Simulation summary

Formula, Space group, Case, Theory, Remark, Distance between the Nb-N neighbours that the load stretches most (at 42.5% tensile strain) [Å], Distance between the Nb-N neighbours that the load stretches most (at 45% tensile strain) [Å], Distance between the Nb-N neighbours that the load stretches most (at 47.5% tensile strain) [Å], Distance between the Nb-N neighbours that the load stretches most (at 50% tensile strain) [Å], Distance between the Nb-N neighbours that the load stretches most (at 52.5% tensile strain) [Å], Distance between the Nb-N neighbours that the load stretches most (at 55% tensile strain) [Å]
NbN, Fm-3m, "pulled along [111] under a steady isostatic pressure of 4 GPa, otherwise free to deform, stress and strain zeroed after pressurization", r2SCAN, "in r2SCAN the structure is unstable, or nearly so, even before it's strained", 2.437, 2.459, 2.481, 2.503, 2.526, 2.549